1. added iridium atom in amorphous SiO2 with OH/Si = 1/6, net charge +1, Fermi energy at midgap, cell average over ground-state sites: HSE06 on r2SCAN geometries (remark: not checked against measurements; the glass is a bond-switching model; the glass settled further in some cells) solution energy relative to an isolated Ir atom -2.00 eV
2. Ni3Si (trinickel silicide) in Pm-3m, Y_Si: PBEsol on r2SCAN geometries (remark: not checked against measurements) heat of solution of yttrium (references: bulk Y and bulk Si) 2.28 eV